r2SCAN+rVV10 gives a film of tetragonal FePt(001) on tetragonal InGaP2(100) [zincblende (110)], fit 3 (remark: this method failed a lab check: work of separation) a work of separation of 2.61 J m-2.

r2SCAN+rVV10 gives a film of tetragonal CuAl2(110) on tetragonal MoO2(101), fit 2 a work of separation of 2.30 J m-2 and a shortest nearest-neighbour distance across the interface of 1.79 Å.

r2SCAN+rVV10 gives a film of trigonal MgBr2(0001) on TiO2(110) (P4_2/mnm) a work of separation of 0.226 J m-2, a shortest nearest-neighbour distance across the interface of 3.09 Å and a dipole potential step across the interface of -0.0242 eV.

r2SCAN+rVV10 predicts that a Cu(001) coating on N-terminated TaN(10−12) (tungsten carbide structure) has a work of separation of 2.07 J m-2, a work of adhesion (capped at twice the metal surface energy) of 2.07 J m-2, a Young's contact angle of 88.5 degrees and an equilibrium interface separation d_eq of 1.61 Å.

r2SCAN+rVV10 predicts that a film of hexagonal ZrNi3(10-11) on cubic BAs(110) (remark: this method failed a lab check: work of separation) has a work of separation of 3.57 J m-2.

r2SCAN+rVV10 predicts that a film of cubic TaN(100) on tetragonal HfO2(101), fit 2 (remark: this method failed a lab check: work of separation) has a work of separation of 2.23 J m-2.

r2SCAN+rVV10 gives P63/mmc LaSeF(0001) on P63/mmc GaS(0001) a work of separation of 0.161 J m-2, a shortest nearest-neighbour distance across the interface of 2.81 Å and a dipole potential step across the interface of 0.0743 eV.

r2SCAN+rVV10 gives a film of tetragonal Sn(110) on hexagonal VP(10-10) a work of separation of 1.37 J m-2, a shortest nearest-neighbour distance across the interface of 2.53 Å and a contact potential difference of -0.343 eV.

r2SCAN+rVV10 gives I4/mmm Ca4P2O(001) on Fd-3m Si(110), fit 4 a work of separation of 1.28 J m-2, a shortest nearest-neighbour distance across the interface of 2.33 Å and a dipole potential step across the interface of -2.68 eV.

r2SCAN+rVV10 predicts that a film of cubic CuBr(110) on spinel ZnCr2O4(110), fit 2 has a work of separation of 1.39 J m-2, a shortest nearest-neighbour distance across the interface of 1.82 Å and a dipole potential step across the interface of 0.140 eV.

r2SCAN+rVV10 gives a film of monoclinic CuNbO3(021) on hexagonal PbI2(0001) [4H polytype] a work of separation of 0.256 J m-2, a shortest nearest-neighbour distance across the interface of 2.97 Å and a dipole potential step across the interface of 0.338 eV.

r2SCAN+rVV10 gives a film of orthorhombic GeSe(100) on orthorhombic MgTe2O5(010) a work of separation of 0.365 J m-2, a shortest nearest-neighbour distance across the interface of 2.65 Å and a dipole potential step across the interface of 0.0732 eV.

r2SCAN+rVV10 gives a film of hexagonal NbN(10-10) on rhombohedral LiNbO3(11-20) (remark: this method failed a lab check: work of separation) a work of separation of 1.72 J m-2.

r2SCAN+rVV10 predicts that R-3m RbLuSe2(0001) on P63/mmc MoTe2(0001) has a work of separation of 0.268 J m-2, a shortest nearest-neighbour distance across the interface of 3.62 Å and a dipole potential step across the interface of -2.64 eV.

r2SCAN+rVV10 gives P42/nmc ZrO2(001) on Fm-3m BaO(100) a work of separation of 0.373 J m-2, a shortest nearest-neighbour distance across the interface of 2.90 Å and a dipole potential step across the interface of 0.656 eV.

r2SCAN+rVV10 predicts that Immm Na2PtO2(001) on F-43m SiC(110) has a work of separation of 2.27 J m-2, a shortest nearest-neighbour distance across the interface of 1.84 Å and a dipole potential step across the interface of -5.27 eV.

r2SCAN+rVV10 gives a film of bcc Nb(110) on orthorhombic OsP2(101), fit 2 (remark: this method failed a lab check: work of separation) a work of separation of 4.46 J m-2.

r2SCAN+rVV10 gives Pm-3m TbMg(110) on P63/mmc Ti3SiC2(0001), fit 2 a work of separation of 3.50 J m-2, a shortest nearest-neighbour distance across the interface of 2.73 Å and a contact potential difference of -1.05 eV.

r2SCAN+rVV10 gives a film of rock-salt LaBi(100) on hexagonal GaS(0001) (remark: this method failed a lab check: work of separation) a work of separation of 0.302 J m-2.

r2SCAN+rVV10 gives a film of L12 ScRh3(110) on tetragonal CuAlS2(101) (remark: this method failed a lab check: work of separation) a work of separation of 2.11 J m-2.

r2SCAN+rVV10 predicts that a film of trigonal SnS2(0001) on cubic ZrO2(111) has a work of separation of 0.451 J m-2, a shortest nearest-neighbour distance across the interface of 3.23 Å and a dipole potential step across the interface of -0.464 eV.

r2SCAN+rVV10 gives a Sr(001) coating on Al-terminated Ti3AlC2(0001) (312 MAX structure) a work of separation of 1.17 J m-2, a work of adhesion (capped at twice the metal surface energy) of 0.837 J m-2, a Young's contact angle of 0 degrees and an equilibrium interface separation d_eq of 2.70 Å.

r2SCAN+rVV10 predicts that P4132 Mo3Al2C(110) on Fm-3m Au(110) has a work of separation of 3.65 J m-2, a shortest nearest-neighbour distance across the interface of 2.49 Å and a contact potential difference of -0.845 eV.

r2SCAN+rVV10 predicts that a film of bcc Li(110) on hexagonal Ti5Si3(10-10) has a work of separation of 1.92 J m-2, a shortest nearest-neighbour distance across the interface of 2.52 Å and a contact potential difference of -1.34 eV.

r2SCAN+rVV10 gives a film of hcp Lu(0001) on tetragonal ZrO2(101) (remark: this method failed a lab check: work of separation) a work of separation of 2.65 J m-2.

r2SCAN+rVV10 gives a film of bcc Li(110) on hexagonal Ni3N(10-11) a work of separation of 2.73 J m-2, a shortest nearest-neighbour distance across the interface of 2.42 Å and a contact potential difference of -1.22 eV.

r2SCAN+rVV10 gives P4/mmm NbRu(101) on Im-3m W(100), fit 3 a work of separation of 5.18 J m-2, a shortest nearest-neighbour distance across the interface of 2.59 Å and a contact potential difference of 0.0561 eV.

r2SCAN+rVV10 predicts that a film of trigonal Ni2In3(01-11) on cubic Sr3SnO(110) has a work of separation of 1.07 J m-2, a shortest nearest-neighbour distance across the interface of 2.77 Å and a contact potential difference of 2.43 eV.

r2SCAN+rVV10 gives a film of tetragonal AlGaAs2(112) [zincblende (110)] on cubic BP(110) a work of separation of 1.60 J m-2, a shortest nearest-neighbour distance across the interface of 2.07 Å and a dipole potential step across the interface of -1.00 eV.

r2SCAN+rVV10 predicts that P-3m1 Ag2F(10-10) on I-42d CuInS2(101) (remark: this method failed a lab check: work of separation) has a work of separation of 1.23 J m-2.

r2SCAN+rVV10 predicts that a film of cubic RbCl(110) on monoclinic Pb2O3(100) has a work of separation of 0.326 J m-2, a shortest nearest-neighbour distance across the interface of 2.78 Å and a dipole potential step across the interface of -0.435 eV.

r2SCAN+rVV10 gives P63/m Si3N4(0001) on Fm-3m Xe(111), fit 2 a work of separation of 0.276 J m-2, a shortest nearest-neighbour distance across the interface of 3.30 Å and a dipole potential step across the interface of 1.13 eV.